r2SCAN+rVV10 run on SrLaO2I in Cmcm, No. 63 finished: principal component of the electric field gradient at the strontium site = 9.46 ×10²¹ V/m², ηQ(Sr) = 0.14, magnitude of the Sr quadrupole coupling constant = 69.8 MHz, Sr NQR frequency ν_NQR (highest line) = 11.6 MHz, principal component of the electric field gradient at the lanthanum site = 17.7 ×10²¹ V/m², ηQ(La) = 0.16